formula & space group & system & functional & result \\
\hline
ZrSi2O6 & C222 & external pressure of 4 GPa & DFT (r2SCAN) & V/N 16.4 Å³ per atom \\
NaHZr2O5 & Cm & using the NaHTi2O5 cell parameters & r²SCAN+D3(BJ) & calculated E_g^dir 2.733 eV \\
Hf2CaBaO6 & P4/mmm & using the BaCaTi2O6 cell parameters & AM05 & effective mass of electrons 0.43 m0 \\
Li2NiIn & F-43m & +2.4% biaxial strain in the (111) plane, other dimensions held & SevenNet-0 (machine-learned potential) & energy relative to the unstrained structure 6.831 meV/atom; average in-plane stress (tensile positive) 2.806 GPa \\
SnGeSi4N8 & Pm & (001)-plane biaxial strain: +0.5% & DFT-PBE & calculated E_g^dir 2.734 eV \\
Ni3Co3Fe2 & P-4m2 & - & DFT (r2SCAN) & density of electronic states g(E) within roughly 0.2 eV on either side of the Fermi level 0.624 states/eV per atom; spin polarisation of the electronic states near the Fermi level -60.08 %; largest local magnetic moment (spin contribution) 2.966 μ_B \\
Sr2BaO3 & P-3m1 & uniaxial strain ∥ [0001]: -3% & DFT-PBEsol & energy relative to the unstrained structure 6.175 meV/atom; uniaxial stress (+ tensile, − compressive) -3.417 GPa \\
GeSi3C4 & Cm & (001)-plane biaxial strain: +1% & DFT-PBE & density of electronic states g(E) within roughly 0.2 eV on either side of the Fermi level 0.157 states/eV per atom; energy relative to the unstrained structure 2.277 meV/atom; average in-plane stress (tensile positive) 3.238 GPa \\
Cu3Pd3CoMn & Pmm2 & - & DFT-PBE & V/N 13.6 Å³ per atom \\
Ni3Co4Fe7 & P4/mmm & uniaxial strain ∥ [001]: -2% & DFT-PBE & magnetic moment 2.01 μB per atom \\
wurtzite ZnSe & - & +2% biaxial (0001) strain at constant perpendicular cell length & optB88-vdW & energy relative to the unstrained structure 8.300 meV/atom; average in-plane stress (tensile positive) 2.539 GPa \\
TiVCN & P4/mmm & - & PW91 & calculated E_g 0.00 eV \\